Simulation summary

With LAK, we obtain for LiAlH2 [Cmcm] (remark: doubtful: it includes the strain energy of another functional's geometry) an enthalpy of formation of -0.1 eV per atom.